Calculated properties

We ran DFT-PBEsol on ThFe₄Al₈ in I4/mmm, #139 and found that its formation energy from the elements is -0.41 eV per atom.
When InB3N4 in C2/m is calculated with HSE06@PBE, the calculated direct gap E_g,dir is 1.343 eV.